First-principles data

At the harmonic transition-state theory on r2SCAN+rVV10//rev-vdW-DF2 level, HCHO* decomposition to CH2* + O* over Ir(111) in the presence of coadsorbed ethylcyclopentadienyl (EtCp) at 1.9 nm⁻² (in-plane cell area 1.61 nm²) (remark: the same calculation in rev-vdW-DF2 missed its lab check on clean surfaces' barriers; any barrier to entering the layer is left out) shows a log10 γ (reaction probability per gas-phase collision with the surface, no blocking by the layer, 300 °C) of -2.2. At the harmonic transition-state theory on rev-vdW-DF2 level, the reaction Mo((CH3)3CN)2Cl2* → Mo((CH3)3CN)Cl2* + (CH3)3CN* on Mo(110) precovered with 6.8 Cl per nm² (1.75 nm² cell) (remark: this method missed its lab check on clean surfaces' barriers; may be too fast, as any rise to the separated fragments isn't counted) shows a log10 γ (reaction probability per gas-phase collision with the surface, no blocking by the layer, 300 °C) of 0.0. At the harmonic transition-state theory on optB88-vdW//rev-vdW-DF2 level, the loss of one H atom from adsorbed (CH3)3CNH2 to the Ru(0001) surface, leaving CH3C(CH2)(CH3)NH2* and H*, at a fluorine precoverage of 11.8 atoms per nm² (in-plane cell area 1.02 nm²) (remark: the same calculation in rev-vdW-DF2 missed its lab check on clean surfaces' barriers; the barrier may be too high, as the path starts above the reactants' lowest state; any barrier to entering the layer is left out; may be too fast, as any rise to the separated fragments isn't counted) shows a log10 γ (reaction probability per gas-phase collision with the surface, no blocking by the layer, 300 °C) of -1.3.